Task: estimate the r2SCAN+rVV10 result for the reaction La-O + HF → La-F + H-O of one molecule with one La-O bond in glassy LaAlO3 (at one 2.5 Å bond picked as typical, with the attacked La bonded to 8 O, and the leaving O to 1 Al and 3 La at angles of 92°, 98° and 104° to the bond, in the product) (remark: a learned potential made the glass; other bonds change too; the molecule falls apart with no barrier).
Answer: Bader charge of the attacked La 2.16 e, Bader charge of the leaving O -1.46 e, Bader charge of the molecule's F -0.82 e and Bader charge of the transferred H 0.60 e